compound & symmetry & system & method & elastic strain energy [meV per atom] & σ$_{uniaxial}$ (tensile > 0) [GPa] \\
\hline
Ag1 Ti2 & I4/mmm, No. 139 & -2% axial strain in the [100] direction & MACE-MPA-0 (machine-learned potential) & 3.249 & -3.014 \\
As1 B4 P1 Sb2 & R3m, No. 160 & +1% axial strain along [11$\bar{2}$0] at fixed cross-section & r2SCAN meta-GGA & 1.295 & 2.666 \\